First-principles data

With PBEsol, we obtain for Si: the Si(001) surface with 1 Al and 3 H added, structure 6728a0 an energy from the start of -0.20 eV.